Calculated properties

Q: What does r2SCAN meta-GGA give for Ti4SiB6 (Cmmm, #65)?
A: The formation energy is -0.94 eV per atom.